Computed values

We ran PBEsol on tantalum-site niobium (site 1 of 2) in TiTa₂WN₄ in P3m1, #156 (1 out of 8) and found that its substitution energy is -0.05 eV.